Computed values

At the LAK on r2SCAN geometries level, monoclinic β-Ga₂O₃ (C2/m) with 8.33% of the Ga atoms replaced by Ce (3.2×10²¹ cm⁻³) (charge-neutral periodic doping, site bonded to 6 oxygen atoms, cell fixed to the undoped r2SCAN lattice, no spin-orbit interaction) (remark: not checked against measurements; dopant states pin the Fermi level, so the carrier count is an estimate; the valence band edge is ill-defined) shows a mean energy of the second-lowest majority-spin Ce f level in the conduction band (above the valence band edge) of 5.82 eV, a bottom of the second-lowest majority-spin Ce f level in the conduction band (above the valence band edge) of 5.22 eV, a top of the second-lowest majority-spin Ce f level in the conduction band (above the valence band edge) of 6.31 eV, a filling of the second-lowest majority-spin Ce f level in the conduction band of 0.0 % and a share on Ce of the second-lowest majority-spin Ce f level in the conduction band of 90 %. According to TASK on r2SCAN geometries, monoclinic β-Ga₂O₃ (C2/m) with 4.17% of the Ga atoms replaced by Ce (1.6×10²¹ cm⁻³) (periodic neutral impurity centers of C1h symmetry, 6 O in the first coordination shell, pristine r2SCAN lattice vectors, non-SOC calculation) (remark: not checked against measurements; dopant states pin the Fermi level, so the carrier count is an estimate) has a mean energy of the second-lowest majority-spin Ce f level in the conduction band (above the valence band edge) of 5.54 eV, a bottom of the second-lowest majority-spin Ce f level in the conduction band (above the valence band edge) of 5.43 eV, a top of the second-lowest majority-spin Ce f level in the conduction band (above the valence band edge) of 5.57 eV, a filling of the second-lowest majority-spin Ce f level in the conduction band of 0.0 % and a share on Ce of the second-lowest majority-spin Ce f level in the conduction band of 87 %.